cubic Ti3Fe (Fm-3m); r2SCAN; calculated density 5.34 g/cc; energy relative to competing phases 106 meV/atom; cohesive energy E_c 4.69 eV per atom; N(E_F) 0.74 per eV per atom
tetragonal HfNb2H4 (I41/a); r2SCAN; calculated density 9.10 g/cc; energy relative to competing phases 63 meV/atom; cohesive energy E_c 4.41 eV per atom; N(E_F) 0.38 per eV per atom